Simulation summary

Formula & Symmetry & System & Theory & Result \\
\hline
La3Au3As4 & #12 & - & r2SCAN meta-GGA & cell volume per atom 26 Å³/atom \\
lead monoxide (PbO) & #146 & - & r2SCAN with spin-orbit coupling & r2SCAN spin splitting at the valence band maximum 23 meV; r2SCAN-calculated Rashba SOC parameter α of the VB edge 0.20 eV Å; single-axis spin fraction at the valence band edge in r²SCAN 42 %; overall uniaxial spin fraction at the valence band maximum in r²SCAN 42 %; r2SCAN spin splitting at the conduction band minimum 170 meV \\
Ta2RhIrSn2 & #122 & - & r2SCAN+rVV10 & E_f -0.6 eV/atom \\
PbSnF8 & #65 & - & optB86b-vdW & cell volume per atom 14 Å³/atom \\
Mn2FeO4 & #15 & - & r2SCAN meta-GGA & cell volume per atom 11 Å³/atom \\
K3Cr4F12 & #229 & - & r2SCAN meta-GGA & density 3.44 g/cm³; energy above the convex hull of competing phases 37 meV atom⁻¹; cohesion energy 4.37 eV/atom; DOS at the Fermi level 0.17 per eV per atom \\
Ca3Mn2O5 & #12 & - & r2SCAN+U & site magnetic moment (max.) 4.30 Bohr magnetons; saturation magnetic polarisation J_s 0.00 T; energy advantage of parallel spin alignment over the best alternative arrangement -14 meV per magnetic atom \\
La3GaI4 & Immm & - & rev-vdW-DF2 & cell volume per atom 38 Å³/atom \\
Y3Mg3Al2Si & P-62m & - & r2SCAN meta-GGA & net magnetic moment μ 0.0 μB/atom \\
LaMn2AcO6 & #155 & - & r2SCAN meta-GGA & E_f -3.0 eV/atom \\
Lu3Fe2Si3 & Cmcm & double counting: fixed, kelvin: 600 & PBEsol+DMFT at 600 K with a fixed double counting, paramagnetic & DMFT gap in the paramagnetic phase 0.0 eV; mass renormalisation factor within DMFT 1.4; Sommerfeld parameter γ per f.u. in dynamical mean-field theory (DMFT) 12.4 mJ/(mol K²); maximum single-axis long-lived local moment of the paramagnetic phase from DMFT 0.5 Bohr magnetons; largest instantaneous local magnetic moment along one axis from DMFT 1.86 Bohr magnetons \\
CdCO3 & R3m & - & r2SCAN meta-GGA & net magnetic moment μ 0.0 μB/atom \\
K2Ca8O9 & #166 & - & r2SCAN meta-GGA & density 2.90 g/cm³; cohesion energy 5.15 eV/atom; DOS at the Fermi level 0.191 per eV per atom \\
As3S6I & #1 & - & r2SCAN+D4 & net magnetic moment μ 0.0 μB/atom \\
Cs3NiO2(O2)2 & #2 & - & r2SCAN+U & cell volume per atom 23 Å³/atom \\
Ra2TaMoO6 & #225 & - & r2SCAN meta-GGA & E_f -2.9 eV/atom \\